Relaxed structures from a DFT study of these cases:
- an O vacancy with added H near the interface of Si4O5N2 on Si(001)
- an O vacancy near the interface of Si4O5N2 on Si(001)

They can include metastable forms and reference structures, such as a clean host or a free molecule. Learned potentials proposed many of the starting structures, and made any amorphous part.

A periodic cell (H7N22O53Si154, charge -1), relaxed in r2SCAN:
236
Lattice="11.5491 0 0 0 11.5491 0 -0.5436 -0.5228 28.8671" pbc="T T T"
O 10.937 7.282 0.162
O 0.4 11.346 0.297
O 3.308 11.315 0.326
Si 10.308 11.409 0.508
Si 9.289 3.82 0.579
Si 4.95 11.242 0.643
Si 2.191 3.572 0.655
Si 4.755 7.208 0.731
Si 5.19 3.381 0.768
Si 9.5 7.432 1.018
Si 2.402 7.538 1.045
Si 1.852 11.332 1.124
Si 9.569 1.779 1.824
O 5.734 8.016 1.8
Si 1.754 5.529 2.03
Si 9.557 9.572 1.968
Si 5.477 1.523 2.08
Si 1.853 1.819 2.224
Si 5.488 5.145 2.231
Si 9.374 5.511 2.239
Si 5.555 9.593 2.248
Si 1.824 9.385 2.355
Si 7.57 1.763 3.248
H 5.644 3.933 3.324
Si 11.369 1.863 3.411
Si 11.391 5.542 3.44
Si 7.615 9.677 3.392
Si 3.571 5.583 3.534
Si 7.434 5.676 3.466
Si 11.353 9.453 3.511
Si 3.716 1.754 3.617
Si 3.702 9.54 3.702
Si 7.477 3.692 4.717
Si 7.529 7.661 4.732
Si 7.587 -0.03 4.803
Si 11.353 7.497 4.816
Si 11.371 11.447 4.779
Si 3.685 3.704 4.919
Si 11.371 3.695 4.88
Si 3.679 7.522 4.885
Si 3.666 11.443 5.005
Si 5.663 -0.109 6.21
Si 9.482 -0.09 6.188
Si 1.741 3.682 6.249
Si 5.638 3.696 6.207
Si 9.398 3.693 6.167
Si 1.728 7.539 6.201
Si 9.422 7.547 6.164
Si 5.641 7.566 6.182
Si 1.692 11.435 6.231
Si 9.424 5.626 7.545
Si 1.707 9.486 7.537
Si 5.617 9.495 7.546
Si 9.452 9.498 7.52
Si 1.724 1.774 7.611
Si 5.625 1.784 7.583
Si 9.461 1.799 7.581
Si 1.737 5.629 7.587
Si 5.647 5.637 7.558
Si 3.682 1.759 8.918
Si 7.534 1.764 8.942
Si 3.695 5.643 8.919
Si 11.352 5.64 8.936
Si 3.65 9.505 8.871
Si 7.537 9.499 8.909
Si 11.361 9.504 8.914
Si 11.369 1.774 8.966
Si 7.535 5.637 8.951
Si -0.173 -0.154 10.331
Si 3.659 -0.16 10.286
Si 7.52 -0.152 10.323
Si -0.172 3.698 10.296
Si 3.684 3.683 10.261
Si 7.52 3.686 10.277
Si -0.174 7.598 10.277
Si 3.658 7.606 10.257
Si 7.532 7.59 10.281
Si 9.437 3.647 11.619
Si 1.772 3.664 11.641
Si 5.596 3.69 11.632
Si 9.462 7.615 11.633
Si 5.582 7.666 11.612
Si 1.767 -0.165 11.698
Si 5.562 -0.155 11.668
Si 9.452 -0.15 11.691
Si 1.747 7.569 11.66
Si 9.48 5.618 12.844
Si 5.536 5.701 12.852
Si 5.56 1.763 13.023
Si 1.755 5.593 12.967
Si 1.746 1.761 13.068
Si 9.44 1.766 13.063
Si 1.803 9.468 13.089
Si 5.613 9.527 13.117
Si 9.445 9.499 13.084
Si 7.515 5.777 14.048
Si -0.215 5.442 14.255
Si 3.692 5.677 14.316
Si -0.186 1.712 14.449
Si 7.477 1.727 14.39
Si 3.672 1.815 14.448
Si -0.155 9.423 14.408
Si 3.711 9.461 14.537
Si 7.552 9.627 14.523
Si 7.324 3.861 15.294
Si -0.129 7.366 15.537
Si 7.525 7.55 15.599
Si -0.19 -0.235 15.821
Si 3.731 -0.1 15.829
Si -0.266 3.615 15.844
Si 3.609 3.811 15.758
Si 3.73 7.476 15.884
Si 7.616 -0.014 16.068
Si 9.063 3.858 16.755
Si 5.621 4.445 16.811
Si 9.482 7.084 16.784
Si 1.68 6.881 16.939
Si 1.742 0.169 17.04
Si 5.775 6.798 16.956
H 1.726 1.667 17.065
Si 1.7 4.371 17.079
Si 5.575 -0.044 17.323
N 9.279 5.428 17.419
Si 9.674 -0.043 17.49
O 8.301 2.759 17.793
O 1.362 7.848 18.24
O 5.36 10.108 18.227
N 5.644 1.341 18.444
O 6.039 3.951 18.361
N 9.767 7.629 18.428
O 6.274 6.973 18.517
O 9.465 10.23 18.477
O 10.236 1.11 18.552
Si 6.898 2.595 18.619
O 1.983 3.703 18.565
Si 9.692 6 18.955
Si 1.838 -0.063 19.377
Si 9.378 8.929 19.435
O 11.126 5.433 19.461
N 3.555 -0.111 19.631
O 3.409 8.661 19.577
Si 4.423 9.933 19.568
Si 1.799 8.369 19.701
Si 4.535 1.314 19.808
Si 7.127 7.051 19.896
N 1.041 1.479 19.968
Si 1.919 3.03 20.044
N 7.791 8.653 20.029
Si 10.863 1.315 20.053
O 7.403 2.306 20.121
N 8.473 5.909 20.128
N 1.179 9.983 20.077
N 3.479 2.516 20.592
O 1.349 7.091 20.686
O 7.556 -0.316 20.822
Si 0.434 5.692 20.823
O 10.361 9.019 20.777
O 5.406 9.695 20.83
O 10.601 -0.012 20.931
O 10.142 2.495 20.909
H 6.131 6.821 20.943
O 1.313 4.285 20.983
Si 7.011 9.73 21.089
Si 7.046 1.172 21.248
Si -0.111 10.183 21.203
N 5.366 1.146 21.357
Si 9 5.636 21.737
N 10.732 5.867 22.024
H 2.895 0.508 22.096
Si 3.879 1.593 22.094
O 8.617 4.145 22.235
Si 9.249 2.663 22.279
O 7.994 1.641 22.469
O 8.083 6.688 22.558
O 7.314 9.26 22.621
O 0.52 10.349 22.697
Si 7.227 7.806 23.342
O 5.64 7.423 23.393
O 10.175 2.432 23.573
O 3.961 2.01 23.668
H 1.154 4.631 23.741
Si 10.953 6.16 23.713
O 10.818 7.744 24.069
Si 1.001 10.872 24.187
H 7.056 4.4 24.329
N 0.845 5.433 24.277
O 2.509 -0.09 24.365
O 3.237 8.088 24.36
O 9.639 5.534 24.45
O 0.051 0.543 24.646
Si 4.708 7.491 24.719
Si 3.587 0.995 24.932
N 7.844 7.732 24.937
Si 10.467 1.646 24.957
N 7.113 4.944 25.179
N 0.891 9.474 25.16
Si 8.389 6.071 25.334
O 4.898 0.191 25.428
O 4.604 5.999 25.387
Si 10.914 8.741 25.357
O 9.795 9.9 25.437
O 9.18 0.889 25.582
Si 2.205 8.477 25.576
Si 1.333 5.511 25.934
N 5.378 8.553 25.883
O 10.953 2.761 26.005
N 7.265 10.504 26.039
Si 7.054 8.787 26.07
O 3.035 1.901 26.15
Si 5.737 5.117 26.181
O 1.782 7.037 26.178
O 2.465 4.419 26.302
Si 8.887 10.988 26.25
Si 5.902 -0.162 26.676
N 5.097 3.633 26.748
O 10.876 7.889 26.719
O 2.97 9.278 26.735
Si 3.395 3.274 26.98
N 0.005 5.228 26.995
N 8.873 6.124 26.956
O 6.445 1.234 27.298
Si 4.461 8.964 27.277
Si -0.403 3.599 27.369
Si 10.468 6.486 27.433
O 6.295 5.948 27.483
O 7.454 8.327 27.579
O 9.226 11.004 27.837
Si 6.073 2.708 27.901
N 5.104 10.449 27.912
Si 7.634 6.744 27.985
O 0.719 2.802 28.199
O 4.384 7.734 28.297
O 7.462 3.357 28.422
O 9.909 3.632 28.374
H 1.356 7.214 28.537
N 3.175 3.075 28.695

A periodic cell (H7N22O53Si154, charge -1), relaxed in r2SCAN:
236
Lattice="11.5491 0 0 0 11.5491 0 -0.5436 -0.5228 28.8671" pbc="T T T"
O 10.869 7.24 0.161
O 0.344 11.348 0.34
O 3.254 11.388 0.345
Si 9.175 3.795 0.51
Si 4.657 7.256 0.511
Si 4.91 11.33 0.616
Si 10.248 11.392 0.551
Si 9.406 7.404 0.973
Si 4.51 3.527 1.065
Si 2.127 3.618 1.053
Si 2.356 7.484 1.05
Si 1.804 11.336 1.152
O 5.865 8.085 1.4
Si 9.452 1.766 1.824
Si 9.508 9.524 1.971
Si 5.381 1.625 2.074
Si 5.273 5.467 2.108
Si 5.573 9.551 2.092
Si 9.242 5.474 2.2
Si 1.671 5.582 2.238
Si 1.805 9.354 2.34
Si 1.693 1.756 2.372
Si 7.466 1.729 3.262
Si 7.253 5.548 3.427
Si 7.549 9.597 3.375
Si 11.206 1.797 3.48
Si 11.232 5.545 3.492
Si 11.317 9.4 3.498
Si 3.731 9.435 3.626
Si 3.637 1.68 3.665
Si 3.559 5.535 3.658
Si 7.432 7.564 4.707
Si 7.432 3.63 4.765
Si 7.505 11.449 4.787
Si 11.281 11.375 4.803
Si 11.283 3.666 4.898
Si 3.627 7.496 4.941
Si 11.26 7.483 4.854
Si 3.616 3.627 4.986
Si 3.638 11.327 4.982
Si 5.583 3.638 6.247
Si 9.337 3.665 6.203
Si 1.654 7.512 6.219
Si 5.59 7.535 6.212
Si 9.321 7.519 6.169
Si 1.647 11.372 6.205
Si 5.609 11.382 6.22
Si 9.391 11.395 6.194
Si 1.661 3.636 6.274
Si 9.366 9.456 7.539
Si 1.677 1.711 7.603
Si 5.581 1.723 7.601
Si 9.4 1.745 7.583
Si 1.687 5.597 7.595
Si 5.598 5.601 7.572
Si 9.363 5.606 7.561
Si 1.646 9.455 7.55
Si 5.577 9.457 7.574
Si 3.632 1.721 8.921
Si 3.648 5.613 8.927
Si 11.304 5.61 8.94
Si 3.598 9.475 8.876
Si 7.482 9.47 8.947
Si 11.298 9.474 8.916
Si 7.489 1.722 8.958
Si 11.322 1.728 8.959
Si 7.484 5.609 8.969
Si 7.485 -0.18 10.348
Si 11.332 -0.186 10.335
Si 3.65 3.651 10.258
Si 7.487 3.654 10.281
Si 11.344 3.662 10.287
Si 3.62 7.581 10.262
Si 7.492 7.56 10.303
Si 11.337 7.571 10.279
Si 3.622 11.359 10.293
Si 1.742 3.642 11.633
Si 9.411 3.624 11.615
Si 5.565 3.667 11.63
Si 5.544 7.648 11.621
Si 9.432 7.595 11.64
Si 1.732 -0.186 11.697
Si 5.527 -0.174 11.679
Si 9.421 -0.17 11.704
Si 1.712 7.553 11.663
Si 9.461 5.598 12.84
Si 5.512 5.68 12.847
Si 5.542 1.749 13.026
Si 1.738 5.575 12.959
Si 1.729 1.746 13.061
Si 9.424 1.752 13.063
Si 1.78 9.454 13.094
Si 5.593 9.511 13.124
Si 9.428 9.48 13.09
Si 7.494 5.77 14.036
Si -0.228 5.436 14.244
Si 3.678 5.665 14.312
Si -0.196 1.709 14.44
Si 7.466 1.723 14.387
Si 3.657 1.807 14.442
Si -0.172 9.423 14.417
Si 3.696 9.453 14.539
Si 7.542 9.617 14.525
Si 7.322 3.861 15.287
Si -0.127 7.359 15.526
Si 7.523 7.539 15.594
Si -0.184 -0.222 15.822
Si 3.737 -0.104 15.822
Si -0.265 3.616 15.828
Si 3.607 3.804 15.753
Si 3.734 7.466 15.878
Si 7.637 -0.015 16.057
Si 9.075 3.867 16.736
Si 5.621 4.447 16.802
Si 9.488 7.076 16.77
Si 1.685 6.881 16.927
Si 1.753 0.182 17.031
H 1.737 1.68 17.042
Si 5.784 6.797 16.965
Si 1.698 4.375 17.059
Si 5.604 -0.041 17.294
N 9.293 5.425 17.422
Si 9.699 -0.008 17.5
O 8.319 2.755 17.756
O 1.394 7.863 18.223
O 5.397 10.112 18.198
O 6.056 3.96 18.347
N 5.686 1.351 18.405
N 9.795 7.635 18.401
O 1.974 3.706 18.541
O 6.303 6.969 18.521
O 9.524 10.243 18.46
O 10.241 1.145 18.577
Si 6.926 2.61 18.594
Si 9.726 6.012 18.95
Si 1.868 -0.05 19.363
Si 9.42 8.938 19.407
O 11.162 5.451 19.456
Si 4.466 9.949 19.544
N 3.591 -0.098 19.588
O 3.456 8.673 19.56
Si 1.846 8.381 19.68
Si 4.574 1.326 19.758
Si 7.168 7.08 19.894
N 1.066 1.487 19.968
Si 1.944 3.038 20.021
N 7.826 8.69 19.988
Si 10.888 1.327 20.079
O 7.444 2.363 20.098
N 8.524 5.949 20.142
N 1.22 9.992 20.054
N 3.515 2.527 20.53
O 1.411 7.101 20.664
O 10.408 9.007 20.744
O 7.611 -0.252 20.755
Si 0.487 5.71 20.809
O 5.46 9.74 20.802
O 10.624 -0.023 20.916
O 10.206 2.496 20.987
O 1.361 4.299 20.966
H 6.182 6.861 20.951
Si 7.07 9.795 21.039
Si 7.094 1.224 21.219
Si -0.077 10.179 21.175
N 5.412 1.171 21.302
Si 9.068 5.701 21.755
H 2.951 0.505 22.032
Si 3.917 1.607 22.024
N 10.814 5.909 22.03
O 8.678 4.207 22.249
Si 9.29 2.714 22.338
O 8.024 1.692 22.46
O 8.17 6.792 22.551
O 7.426 9.368 22.57
O 0.559 10.348 22.66
O 5.687 7.629 23.319
Si 7.293 7.925 23.306
O 3.989 2.048 23.577
O 10.147 2.54 23.694
Si 11.056 6.224 23.716
H 1.343 4.779 23.764
O 10.848 7.808 24.055
Si 1.005 10.905 24.143
H 7.292 4.443 24.207
O 2.512 -0.044 24.295
N 0.939 5.511 24.333
O 3.221 8.183 24.29
O 9.746 5.605 24.448
O 0.042 0.577 24.56
Si 4.719 7.642 24.624
Si 3.591 1.045 24.838
N 7.199 5.156 24.913
N 7.886 7.862 24.909
Si 10.54 1.702 25.028
N 0.871 9.533 25.14
O 4.633 6.113 25.187
Si 8.473 6.206 25.251
O 4.904 0.279 25.384
Si 10.914 8.789 25.363
Si 2.21 8.565 25.531
O 9.801 9.952 25.48
O 9.257 0.963 25.691
N 5.372 8.661 25.84
Si 5.822 5.24 25.887
O 3.015 2.037 25.972
Si 1.413 5.585 26.007
Si 7.051 8.882 26.044
N 7.27 10.598 26.03
O -0.364 2.702 26.119
N 5.305 3.671 26.205
O 1.849 7.134 26.218
Si 8.898 11.046 26.288
O 2.582 4.525 26.414
Si 5.903 -0.057 26.643
O 2.973 9.525 26.558
Si 3.661 3.346 26.717
O 10.899 7.903 26.712
N 8.885 6.172 26.897
N 0.043 5.247 27.031
Si 4.407 9.143 27.193
O 6.459 1.334 27.26
O 6.291 6.023 27.268
Si 10.472 6.498 27.425
Si -0.292 3.6 27.475
O 7.443 8.381 27.543
Si 5.949 2.837 27.62
Si 7.607 6.781 27.888
N 5.072 10.593 27.876
O 9.178 11.001 27.883
N 4.332 2.881 28.25
O 4.121 8.005 28.242
O 9.855 3.477 28.294
H 4.033 5.686 28.317
O 0.921 3.013 28.391
O 7.182 3.399 28.546
H 1.185 7.132 28.595

A periodic cell (H7N22O53Si154, net moment 1 μB), relaxed in r2SCAN:
236
Lattice="11.5491 0 0 0 11.5491 0 -0.5436 -0.5228 28.8671" pbc="T T T"
O 10.842 7.24 0.129
O 0.342 11.343 0.335
O 3.256 11.348 0.344
Si 4.469 7.424 0.429
Si 9.182 3.787 0.496
Si 10.245 11.389 0.54
Si 4.911 11.283 0.615
Si 9.386 7.401 0.95
Si 4.514 3.475 1.042
Si 2.132 3.624 1.043
Si 2.216 7.537 1.04
Si 1.799 11.345 1.146
O 5.559 7.928 1.563
Si 9.454 1.761 1.814
Si 9.494 9.517 1.954
Si 5.391 1.583 2.078
Si 9.273 5.469 2.18
Si 1.675 5.591 2.228
Si 5.497 9.497 2.157
Si 5.36 5.219 2.344
Si 1.694 1.766 2.364
Si 1.771 9.392 2.376
Si 7.478 1.708 3.26
Si 7.532 9.555 3.356
Si 11.205 1.801 3.473
Si 7.362 5.523 3.508
Si 11.242 5.548 3.497
Si 11.28 9.406 3.513
Si 3.634 1.695 3.662
Si 3.531 5.584 3.686
Si 3.682 9.475 3.682
Si 7.443 7.562 4.739
Si 7.46 3.581 4.803
Si 7.488 11.419 4.773
Si 11.266 11.385 4.808
Si 11.29 3.663 4.899
Si 11.259 7.484 4.861
Si 3.617 3.64 4.984
Si 3.624 7.529 4.978
Si 3.615 11.368 5.015
Si 9.36 3.646 6.229
Si 1.644 7.516 6.238
Si 5.594 7.534 6.233
Si 9.332 7.512 6.191
Si 1.623 11.383 6.223
Si 5.604 11.382 6.225
Si 9.375 11.384 6.192
Si 1.661 3.638 6.28
Si 5.585 3.641 6.25
Si 9.369 9.455 7.55
Si 1.67 1.717 7.617
Si 5.578 1.724 7.604
Si 9.401 1.726 7.596
Si 1.686 5.596 7.605
Si 5.6 5.597 7.584
Si 9.366 5.596 7.575
Si 1.642 9.461 7.562
Si 5.576 9.461 7.585
Si 3.631 1.719 8.925
Si 3.647 5.611 8.934
Si 3.597 9.475 8.884
Si 11.297 9.475 8.928
Si 7.486 1.724 8.963
Si 11.319 1.723 8.973
Si 7.485 5.607 8.979
Si 11.305 5.607 8.953
Si 7.483 9.471 8.954
Si 3.649 3.648 10.263
Si 7.486 3.653 10.289
Si 11.34 3.658 10.296
Si 3.62 7.579 10.267
Si 7.492 7.56 10.308
Si 11.337 7.57 10.287
Si 3.623 11.358 10.299
Si 11.335 11.36 10.348
Si 7.484 -0.179 10.354
Si 1.741 3.638 11.637
Si 9.408 3.623 11.623
Si 5.563 3.665 11.635
Si 5.544 7.648 11.624
Si 9.432 7.595 11.645
Si 1.735 -0.189 11.705
Si 5.527 -0.175 11.682
Si 9.42 -0.169 11.709
Si 1.713 7.551 11.668
Si 9.46 5.598 12.844
Si 5.511 5.679 12.848
Si 5.542 1.747 13.028
Si 1.738 5.572 12.961
Si 1.731 1.744 13.066
Si 9.424 1.752 13.069
Si 1.783 9.451 13.098
Si 5.593 9.511 13.127
Si 9.428 9.48 13.093
Si 7.493 5.77 14.037
Si -0.228 5.433 14.244
Si 3.678 5.664 14.312
Si -0.195 1.708 14.442
Si 7.465 1.722 14.389
Si 3.659 1.806 14.445
Si -0.171 9.422 14.417
Si 3.697 9.451 14.542
Si 7.541 9.618 14.526
Si 7.32 3.86 15.286
Si -0.126 7.358 15.523
Si 7.52 7.54 15.592
Si -0.182 -0.224 15.821
Si 3.74 -0.104 15.823
Si -0.264 3.614 15.828
Si 3.607 3.803 15.751
Si 3.733 7.465 15.878
Si 7.639 -0.015 16.058
Si 9.075 3.865 16.733
Si 5.621 4.447 16.802
Si 9.488 7.077 16.762
Si 1.685 6.878 16.925
Si 1.755 0.182 17.028
H 1.737 1.68 17.036
Si 5.782 6.796 16.962
Si 1.699 4.373 17.057
Si 5.607 -0.041 17.294
N 9.292 5.426 17.412
Si 9.702 -0.008 17.497
O 8.32 2.756 17.755
O 1.394 7.859 18.221
O 5.4 10.111 18.195
O 6.056 3.961 18.346
N 5.69 1.35 18.406
N 9.798 7.634 18.393
O 1.979 3.701 18.535
O 6.299 6.97 18.518
O 9.527 10.243 18.455
O 10.244 1.145 18.573
Si 6.927 2.612 18.594
Si 9.728 6.011 18.938
Si 1.871 -0.05 19.359
O 11.164 5.447 19.443
Si 9.424 8.937 19.399
Si 4.467 9.948 19.54
N 3.594 -0.099 19.588
O 3.459 8.671 19.557
Si 1.849 8.381 19.675
Si 4.578 1.324 19.757
Si 7.171 7.08 19.885
N 1.07 1.486 19.966
Si 1.948 3.036 20.016
N 7.83 8.689 19.981
N 1.223 9.991 20.047
Si 10.892 1.327 20.074
O 7.444 2.368 20.099
N 8.527 5.947 20.132
N 3.518 2.526 20.53
O 7.614 -0.249 20.748
O 1.415 7.099 20.662
O 10.41 9.005 20.738
Si 0.491 5.707 20.792
O 5.463 9.738 20.799
O 10.627 -0.022 20.913
H 6.193 6.859 20.95
O 10.21 2.496 20.982
O 1.37 4.304 20.956
Si 7.074 9.798 21.026
Si 7.096 1.226 21.216
Si -0.075 10.178 21.165
N 5.414 1.169 21.305
Si 9.077 5.695 21.737
H 2.952 0.505 22.038
Si 3.918 1.607 22.021
N 10.822 5.908 22.018
Si 9.296 2.711 22.332
O 8.689 4.208 22.252
O 8.027 1.692 22.458
O 8.185 6.779 22.555
O 7.432 9.368 22.559
O 0.566 10.345 22.651
O 5.691 7.618 23.285
Si 7.3 7.921 23.279
O 3.988 2.049 23.578
O 10.149 2.536 23.691
H 1.661 5.264 23.687
Si 11.059 6.233 23.699
O 10.808 7.826 24.002
H 7.296 4.456 24.147
Si 1.006 10.899 24.132
O 2.511 -0.048 24.308
N 0.941 5.533 24.346
O 3.206 8.161 24.277
O 9.78 5.603 24.472
O 0.039 0.561 24.562
Si 4.719 7.639 24.581
Si 3.584 1.054 24.835
N 7.208 5.144 24.878
N 7.883 7.856 24.891
Si 10.545 1.698 25.017
N 0.864 9.514 25.122
O 4.636 6.111 25.152
Si 8.475 6.201 25.223
Si 10.897 8.782 25.321
O 4.896 0.293 25.401
Si 2.2 8.554 25.521
O 9.793 9.95 25.47
O 9.261 0.968 25.693
Si 5.827 5.229 25.841
N 5.373 8.688 25.776
O 3.006 2.052 25.971
Si 1.414 5.599 26.016
Si 7.055 8.886 26.013
N 7.272 10.604 26.026
O -0.353 2.687 26.117
N 5.309 3.663 26.179
O 1.889 7.137 26.266
Si 8.903 11.05 26.278
O 2.608 4.567 26.458
O 2.964 9.535 26.538
Si 5.914 -0.045 26.639
Si 3.665 3.356 26.701
O 10.887 7.875 26.661
N 8.859 6.158 26.879
N 0.036 5.244 27.015
Si 4.42 9.185 27.111
O 6.263 6.005 27.237
O 6.466 1.338 27.273
Si 10.447 6.486 27.392
Si -0.285 3.594 27.459
O 7.408 8.368 27.52
Si 5.966 2.851 27.599
Si 7.578 6.766 27.857
N 5.077 10.587 27.868
O 9.177 10.992 27.876
O 4.198 7.983 28.128
N 4.351 2.916 28.241
O 9.868 3.472 28.293
O 0.936 3.028 28.383
O 7.193 3.415 28.53
H 1.075 7.2 28.577
H 4.259 5.579 28.74

A periodic cell (H7N22O53Si154, charge +1), relaxed in r2SCAN:
236
Lattice="11.5491 0 0 0 11.5491 0 -0.5436 -0.5228 28.8671" pbc="T T T"
O 10.901 7.248 0.164
Si 4.407 7.334 0.238
O 0.397 11.374 0.296
O 3.312 11.425 0.327
Si 10.302 11.439 0.492
Si 2.213 3.608 0.642
Si 9.317 3.852 0.56
Si 4.947 11.481 0.578
Si 5.248 3.606 0.805
Si 9.468 7.432 1.008
Si 2.219 7.579 0.967
Si 1.845 11.396 1.113
O 5.535 6.909 1.356
Si 9.565 1.797 1.807
Si 9.581 9.566 1.933
Si 1.783 5.534 2.028
Si 5.504 1.701 2.098
Si 1.841 1.865 2.219
Si 5.557 5.481 2.225
Si 9.385 5.505 2.24
Si 5.547 9.829 2.207
Si 1.819 9.422 2.313
Si 7.598 1.707 3.256
Si 7.609 9.508 3.308
Si 11.359 1.862 3.405
Si 11.405 5.544 3.441
Si 3.623 5.519 3.544
Si 11.358 9.442 3.497
Si 3.707 1.726 3.604
Si 7.481 5.529 3.554
Si 3.727 9.421 3.623
Si 7.544 11.407 4.743
Si 7.533 3.567 4.809
Si 11.368 7.49 4.809
Si 7.52 7.558 4.762
Si 11.376 11.433 4.757
Si 3.697 3.645 4.943
Si 11.386 3.686 4.872
Si 3.703 7.456 4.9
Si 3.702 11.374 4.941
Si 9.466 11.387 6.139
Si 5.646 3.635 6.237
Si 9.445 3.659 6.204
Si 1.735 7.517 6.198
Si 5.644 7.522 6.208
Si 9.439 7.519 6.163
Si 1.714 11.384 6.185
Si 5.663 11.376 6.196
Si 1.748 3.655 6.253
Si 1.722 9.461 7.53
Si 9.455 9.464 7.518
Si 1.752 1.724 7.582
Si 5.626 1.718 7.589
Si 9.454 1.728 7.559
Si 1.752 5.605 7.586
Si 5.653 5.591 7.572
Si 9.43 5.604 7.556
Si 5.622 9.454 7.56
Si -0.168 1.716 8.933
Si 3.685 1.716 8.922
Si 7.54 1.721 8.939
Si 3.7 5.61 8.928
Si 11.364 5.609 8.935
Si 3.653 9.476 8.877
Si 7.545 9.47 8.915
Si 11.371 9.473 8.904
Si 7.542 5.608 8.961
Si 7.527 -0.184 10.33
Si 3.688 3.647 10.26
Si -0.168 3.651 10.271
Si 7.525 3.651 10.272
Si -0.166 7.571 10.274
Si 3.664 7.577 10.262
Si 7.536 7.564 10.288
Si -0.165 11.36 10.326
Si 3.662 11.356 10.296
Si 1.77 3.631 11.632
Si 9.446 3.615 11.608
Si 5.601 3.663 11.63
Si 5.586 7.646 11.618
Si 9.469 7.594 11.633
Si 1.768 -0.19 11.702
Si 5.568 -0.178 11.673
Si 9.46 -0.173 11.69
Si 1.75 7.546 11.662
Si 9.486 5.592 12.834
Si 5.538 5.676 12.848
Si 5.563 1.743 13.026
Si 1.752 5.566 12.959
Si 1.746 1.74 13.069
Si 9.445 1.744 13.062
Si 1.804 9.446 13.093
Si 5.616 9.509 13.122
Si 9.45 9.48 13.085
Si 7.52 5.759 14.04
Si -0.216 5.426 14.253
Si 3.691 5.659 14.308
Si 7.481 1.714 14.39
Si 3.673 1.803 14.447
Si -0.153 9.411 14.413
Si -0.185 1.701 14.451
Si 3.713 9.452 14.539
Si 7.556 9.617 14.525
Si 7.326 3.849 15.292
Si -0.131 7.352 15.535
Si 7.528 7.536 15.589
Si -0.185 -0.242 15.822
Si 3.733 -0.106 15.832
Si -0.271 3.607 15.847
Si 3.605 3.802 15.755
Si 3.728 7.464 15.874
Si 7.617 -0.02 16.073
Si 9.057 3.854 16.764
Si 5.617 4.444 16.802
Si 9.479 7.078 16.785
Si 5.774 6.797 16.949
Si 1.679 6.879 16.939
Si 1.744 0.173 17.041
H 1.729 1.673 17.045
Si 1.695 4.372 17.075
Si 5.574 -0.04 17.334
N 9.267 5.425 17.425
Si 9.679 -0.039 17.489
O 8.293 2.756 17.795
O 1.368 7.854 18.234
O 5.35 10.114 18.232
O 6.031 3.959 18.35
N 9.756 7.633 18.424
O 10.234 1.116 18.548
N 5.643 1.346 18.453
O 6.267 6.988 18.508
O 9.475 10.234 18.472
Si 6.889 2.607 18.624
O 1.967 3.716 18.563
Si 9.672 6.007 18.961
Si 1.833 -0.048 19.379
Si 9.379 8.938 19.433
O 11.104 5.439 19.469
N 3.548 -0.097 19.64
O 3.404 8.672 19.588
Si 4.415 9.945 19.576
Si 1.794 8.38 19.698
Si 4.527 1.328 19.814
Si 7.111 7.083 19.891
N 1.031 1.493 19.967
Si 1.903 3.047 20.043
N 7.785 8.681 20.021
Si 10.854 1.327 20.054
O 7.382 2.35 20.135
N 8.452 5.94 20.138
N 1.171 9.996 20.07
N 3.467 2.537 20.584
O 1.334 7.106 20.683
O 7.544 -0.274 20.805
Si 0.419 5.71 20.821
O 10.358 9.031 20.779
O 5.404 9.717 20.836
O 10.598 0.004 20.943
O 10.126 2.513 20.897
H 6.116 6.865 20.943
O 1.298 4.302 20.986
Si 7.011 9.77 21.073
Si -0.113 10.197 21.201
Si 7.032 1.207 21.255
N 5.351 1.176 21.374
Si 8.981 5.67 21.743
N 10.717 5.903 22.028
H 2.885 0.544 22.116
Si 3.859 1.639 22.089
O 8.607 4.178 22.244
Si 9.239 2.694 22.266
O 7.988 1.669 22.475
O 8.066 6.715 22.59
O 7.336 9.314 22.611
O 0.538 10.364 22.696
Si 7.226 7.871 23.336
O 5.628 7.528 23.412
O 10.178 2.479 23.558
O 3.904 2.097 23.661
H 1.222 4.767 23.702
Si 10.94 6.213 23.705
O 10.794 7.799 24.067
Si 1.007 10.905 24.178
H 7.033 4.458 24.337
N 0.844 5.51 24.277
O 2.515 -0.053 24.405
O 3.226 8.191 24.386
O 9.64 5.59 24.476
O 0.052 0.576 24.624
Si 4.697 7.598 24.729
Si 3.578 1.072 24.919
Si 10.486 1.694 24.928
N 7.823 7.805 24.947
N 7.085 5.025 25.173
N 0.875 9.52 25.18
Si 8.373 6.14 25.322
O 4.941 0.317 25.373
O 4.579 6.106 25.395
Si 10.899 8.782 25.358
O 9.784 9.944 25.447
O 9.202 0.957 25.591
Si 2.185 8.533 25.599
Si 1.33 5.564 25.926
N 5.365 8.66 25.916
O 11.001 2.797 25.98
N 7.27 10.6 26.041
Si 7.058 8.879 26.074
O 3.066 1.944 26.189
Si 5.714 5.218 26.166
O 1.806 7.081 26.219
Si 8.903 11.057 26.239
O 2.45 4.454 26.292
Si 5.941 0.005 26.622
O 10.86 7.918 26.723
N 5.093 3.732 26.757
O 2.936 9.333 26.781
Si 3.4 3.337 26.983
N 0 5.265 26.99
N 8.84 6.173 26.955
O 6.478 1.383 27.287
Si -0.368 3.624 27.343
Si 4.462 9.198 27.256
Si 10.442 6.507 27.419
O 6.245 6.074 27.474
O 7.464 8.418 27.586
O 9.226 -0.492 27.835
Si 6.104 2.849 27.893
N 5.082 10.687 27.867
H 3.777 5.802 28.041
Si 7.611 6.824 27.97
O 0.784 2.846 28.165
O 7.492 3.494 28.417
O 9.961 3.599 28.375
H 1.09 7.268 28.502
O 4.497 8.2 28.537
N 3.219 3.167 28.732
